With r²SCAN, we obtain for CsTlCuF6 (Imma) a c-axis electron effective mass of 1.6 m_e, an electron effective mass along b of 1.7 m_e and an electron effective mass m_e* along the a direction of 1.8 m_e.
Calculations on C8H5LiO4 (P2_1/c) with r2SCAN+rVV10 yield an effective mass of electrons at an angle of 24° to the crystallographic a axis of 3.0 m_e, an electron effective mass along b of 4.7 m_e and a m_e* (7° from [10−1]) of 12 m_e.
With r²SCAN, we obtain for Rb3LaNp2O9 (P-3m1) a m_n* parallel to the (001) plane of 4.5 m_e and a c-axis electron effective mass of 25 m_e.
Calculations on RbScPuCl6 (P-31c) with r2SCAN+rVV10 yield a m_n* parallel to the (001) plane of 17 m_e.
With r2SCAN+U, we obtain for Sr2FeGe2O7 (P2_12_12) an electron effective mass along b of 0.44 m_e, a c-axis electron effective mass of 0.45 m_e and an electron effective mass m_e* along the a direction of 0.45 m_e.
Calculations on RbVF4 (Cmmm) with r2SCAN+U yield an electron effective mass along b of 30 m_e.
Calculations on Y5O4(SeO3)2Cl3 (C2/m) with r²SCAN yield an electron effective mass along b of 0.92 m_e, an electron effective mass in a direction tilted 2 degrees from the c axis of 1.8 m_e and a m_e* at 2° from the (100) plane normal of 20 m_e.
Calculations on Na2MgO2 (P21/c) with r²SCAN yield an electron effective mass perpendicular to the bc plane of 0.39 m_e, a c-axis electron effective mass of 0.40 m_e and an electron effective mass along b of 0.40 m_e.
With r²SCAN, we obtain for CaAsO2Br (P2_1/m) an electron effective mass along b of 0.40 m_e, a m_e* (5° from [10−1]) of 1.5 m_e and a m_e* (8° from [101]) of 16 m_e.
With r2SCAN+rVV10, we obtain for K4OBr2 (I4/mmm) a m_n* parallel to the (001) plane of 0.41 m_e and a c-axis electron effective mass of 0.47 m_e.
With r²SCAN, we obtain for CeZrN2Te (P21/m) a m_e* at 3° from the (100) plane normal of 8.2 m_e, an electron effective mass in a direction tilted 3 degrees from the c axis of 17 m_e and an electron effective mass along b of 31 m_e.
Calculations on Pb3ZrTi2O9 (Pmm2) with r²SCAN yield an electron effective mass m_e* along the a direction of 0.88 m_e and an electron effective mass along b of 1.0 m_e.